Formula & Case & Theory & Remark & Binding energy (positive if bound) relative to interstitial F 5.8 Å into the amorphous In₂O₃, Fermi level at mid-gap of amorphous In₂O₃ [eV] & Binding energy relative to interstitial F 5.8 Å into amorphous In₂O₃, bound positive, Fermi level at the amorphous In₂O₃ conduction band edge [eV] \\
\hline
aluminum on the indium site with added fluorine near the interface of a-HfO₂ on a-In₂O₃ & 3.0 Å into the amorphous In2O3 from interface 1 & r²SCAN & one site in one model; includes a wider rearrangement of the stack; not checked against measurements & 0.63 & 0.97 \\